Computed values

DFT-r2SCAN gives a B_i-V_Al pair in aluminium (space group Fm-3m) (remark: not checked against measurements) a formation energy relative to that of B's most stable site of 0.62 eV.
DFT-PBEsol predicts that a B_Si center in tantalum disilicide (space group P6222) (remark: not checked against measurements) has a formation energy relative to that of B's most stable site (extreme Si-rich limit, where a native defect costs no energy) of 1.27 eV.